Computed values

| Compound | Symmetry | System | Theory | Remark | Result |
|---|---|---|---|---|---|
| Ta2Pd | #129 | (100) face, 8.2 Å thick film | DFT-PBEsol | - | electronic density of states near the Fermi level (within about 0.2 eV) 0.948 states/eV per atom |
| Sr2PdAg | #11 | (010) face, 9.2 Å thick film | HISS | - | electronic density of states near the Fermi level (within about 0.2 eV) 0.524 states/eV per atom |
| BaRh2B2 | #139 | (101) face, 3.7 Å thick film | rev-vdW-DF2 | doubtful | electronic density of states near the Fermi level (within about 0.2 eV) 0.608 states/eV per atom |
| CaLa3Pt2 | #26 | (110) face, 13.0 Å thick film | WC | - | electronic density of states near the Fermi level (within about 0.2 eV) 1.012 states/eV per atom |
| SrMnSb2 | P4/nmm | (100) surface, 8.7 Å film | SCAN+rVV10 | not the ground state | electronic density of states near the Fermi level (within about 0.2 eV) 0.441 states/eV per atom; spin polarization around the Fermi energy 43.11 %; largest local spin magnetic moment μ_spin 3.540 μ_B |
| Mg2YAs2 | - | film, in (11-20) orientation,, roughly 11 angstroms thick, using the ordered phase's crystallographic axes, outermost magnesium atoms replaced by cadmium | BLYP | - | electronic density of states near the Fermi level (within about 0.2 eV) 0.297 states/eV per atom |
| Ir2Ni | #62 | (001) face, 7.9 Å thick film | HISS | - | electronic density of states near the Fermi level (within about 0.2 eV) 0.838 states/eV per atom |
| In2Se | - | film, in (001) orientation,, approximately 9 Å thick, with Li on the outermost In sites | WC | - | electronic density of states near the Fermi level (within about 0.2 eV) 0.106 states/eV per atom |
| Sc6O5 | C2/m | (010) surface, 9.4 Å film | DFT-r2SCAN | - | electronic density of states near the Fermi level (within about 0.2 eV) 0.589 states/eV per atom |
| Ca3Pt2In3 | #189 | (10-10) face, 6.4 Å thick film | optB88-vdW | doubtful | electronic density of states near the Fermi level (within about 0.2 eV) 0.767 states/eV per atom |
| YNb2B6 | - | film, in (10-10) orientation,, t_film ≈ 14 Å, surface ∥ parent {11-20}_hex, Ta replacing the outermost Nb | HISS | - | electronic density of states near the Fermi level (within about 0.2 eV) 0.137 states/eV per atom |
| MnCoGa | #107 | (110) face, 4.2 Å thick film | DFT-HSE06 | - | electronic density of states near the Fermi level (within about 0.2 eV) 0.314 states/eV per atom; spin polarization around the Fermi energy 20.05 %; largest local spin magnetic moment μ_spin 3.895 μ_B |